First-principles data

MAX-phase Ta₂GaC, point defect P_C, 1-in-8 replacement / HSE06 / DOS near EF (about ±0.4 eV): 0.327 states/eV per atom
Sr5Au4Ge in P4/mmm, La substituting for Sr (site 3 of 3), 1 in 20 / HISS / DOS near EF (about ±0.4 eV): 0.495 states/eV per atom
ordered Mg₃In₀.₇₅Ga₀.₂₅ in P4/mmm, point defect Al_Mg (site 4 of 5), 1-in-48 replacement / optB88-vdW / DOS near EF (about ±0.4 eV): 0.355 states/eV per atom
YSc₂Al in P4/mmm, neutral point defect Al_Sc, 32 atoms per supercell / HISS / DOS near EF (about ±0.4 eV): 0.874 states/eV per atom
Hf3Zr5N8 in P-1, S substituting for N (site 2 of 4), 1 in 16 / HISS / DOS near EF (about ±0.4 eV): 0.240 states/eV per atom
YCu₇O₁₂ in Im-3, neutral point defect V_O, 40 atoms per supercell / PBEsol / DOS near EF (about ±0.4 eV): 0.457 states/eV per atom
Ru₅Ni₃ in P-6m2 / optB86b-vdW / DOS near EF (about ±0.4 eV): 1.224 states/eV per atom
Sr₂Zn₃Al₄Si in P-4m2 / vdW-DF3-opt1 / DOS near EF (about ±0.4 eV): 0.324 states/eV per atom
Ti₂V₂AlN₃ in P6₃/mmc, point defect O_N (next to 6 Ti), 16.7% O-doped / r2SCAN / DOS near EF (about ±0.4 eV): 0.516 states/eV per atom
Sc₅Te₃ in P6₃/mcm, point defect Zr_Sc (8-fold site), 10% Zr-doped / SOGGA / DOS near EF (about ±0.4 eV): 0.808 states/eV per atom
RuIn₂ in P4/mmm / PBEsol / DOS near EF (about ±0.4 eV): 0.475 states/eV per atom
URuB4 in Cmmm / PBEsol+SOC / DOS near EF (about ±0.4 eV): 0.868 states/eV per atom